Calculated properties

[PBE] InGaAlAs3 (space group P3m1, no. 156) (remark: doubtful): stiffness matrix element C44 = 29.74 GPa, Voigt-Reuss-Hill Poisson ratio ν_VRH = 0.257, theoretical Vickers hardness (H_v, empirical model) = 4.823 GPa, polycrystalline longitudinal sound velocity = 4.567 km s⁻¹, S-wave velocity of the polycrystalline material = 2.613 km s⁻¹, Debye temperature derived from elastic moduli = 292.5 K
[PET-MAD-S 1.6 (machine-learned potential)] Na3Li2F5 (space group R-3m, no. 166): stiffness matrix element C44 = 38.63 GPa
[optB88-vdW] HgSiNP (space group P3m1, no. 156): stiffness matrix element C44 = 27.98 GPa, Voigt-Reuss-Hill Poisson ratio ν_VRH = 0.299, polycrystalline longitudinal sound velocity = 4.690 km s⁻¹, S-wave velocity of the polycrystalline material = 2.511 km s⁻¹, Debye temperature derived from elastic moduli = 319.7 K
[LDA] GaAl2As2Sb (space group P3m1, no. 156): stiffness matrix element C44 = 33.83 GPa, Voigt-Reuss-Hill Poisson ratio ν_VRH = 0.256, theoretical Vickers hardness (H_v, empirical model) = 5.765 GPa, polycrystalline longitudinal sound velocity = 5.083 km s⁻¹, S-wave velocity of the polycrystalline material = 2.910 km s⁻¹, Debye temperature derived from elastic moduli = 332.5 K
[Stillinger-Weber (force field)] HgZnTe2 (space group P6_3mc, no. 186): stiffness matrix element C44 = 13.70 GPa, Voigt-Reuss-Hill Poisson ratio ν_VRH = 0.341, polycrystalline longitudinal sound velocity = 3.178 km s⁻¹, S-wave velocity of the polycrystalline material = 1.562 km s⁻¹, Debye temperature derived from elastic moduli = 166.4 K
[MACE-MPA-0 (machine-learned potential)] HfZrN2 (space group P4/mmm, no. 123), in the unit cell of HfTiN2: stiffness matrix element C44 = 121.8 GPa, Voigt-Reuss-Hill Poisson ratio ν_VRH = 0.325, polycrystalline longitudinal sound velocity = 7.664 km s⁻¹, S-wave velocity of the polycrystalline material = 3.906 km s⁻¹, Debye temperature derived from elastic moduli = 590.2 K
[PET-OMAD-S+D3(BJ) (machine-learned potential)] MgCdZnTe3 (space group P3m1, no. 156): stiffness matrix element C44 = 11.42 GPa
[PET-OMAD-S (machine-learned potential)] BaPb3S2Se2 (space group R-3m): stiffness matrix element C44 = 40.30 GPa
[SevenNet-0 (machine-learned potential)] Mg2GeSiO6 (space group R3, no. 146): stiffness matrix element C44 = 75.53 GPa
[PET-OMAD-S+D3(BJ) (machine-learned potential)] In2AsSb (space group P-4m2, no. 115): stiffness matrix element C44 = 29.79 GPa, Voigt-Reuss-Hill Poisson ratio ν_VRH = 0.314, theoretical Vickers hardness (H_v, empirical model) = 3.379 GPa, polycrystalline longitudinal sound velocity = 3.754 km s⁻¹, S-wave velocity of the polycrystalline material = 1.957 km s⁻¹, Debye temperature derived from elastic moduli = 209.1 K
[PBEsol] SrInSn (space group P6_3/mmc, no. 194): stiffness matrix element C44 = 30.44 GPa, Voigt-Reuss-Hill Poisson ratio ν_VRH = 0.245, polycrystalline longitudinal sound velocity = 3.407 km s⁻¹, S-wave velocity of the polycrystalline material = 1.980 km s⁻¹, Debye temperature derived from elastic moduli = 209.6 K
[PET-OMat-S (machine-learned potential)] MnCoNi6 (space group P4/mmm): stiffness matrix element C44 = 129.4 GPa
[EAM (force field)] Ta2MoCo9 (space group R3m): stiffness matrix element C44 = 52.92 GPa, Voigt-Reuss-Hill Poisson ratio ν_VRH = 0.370, polycrystalline longitudinal sound velocity = 4.900 km s⁻¹, S-wave velocity of the polycrystalline material = 2.226 km s⁻¹, Debye temperature derived from elastic moduli = 324.5 K
[PET-OMAD-S (machine-learned potential)] Pt8In2Sb (space group P4/mmm, no. 123): stiffness matrix element C44 = 70.77 GPa, Voigt-Reuss-Hill Poisson ratio ν_VRH = 0.366, polycrystalline longitudinal sound velocity = 3.963 km s⁻¹, S-wave velocity of the polycrystalline material = 1.821 km s⁻¹, Debye temperature derived from elastic moduli = 238.7 K
[BLYP] B2 AuCd: stiffness matrix element C44 = 36.78 GPa, Voigt-Reuss-Hill Poisson ratio ν_VRH = 0.442 [observed: C44 43.9 GPa (bcc, ordered, single crystal)]
[PET-OMat-S (machine-learned potential)] Ag3AuCl4 (space group I4/mmm, no. 139): stiffness matrix element C44 = 5.67 GPa, Voigt-Reuss-Hill Poisson ratio ν_VRH = 0.435, polycrystalline longitudinal sound velocity = 2.641 km s⁻¹, S-wave velocity of the polycrystalline material = 0.896 km s⁻¹, Debye temperature derived from elastic moduli = 107.9 K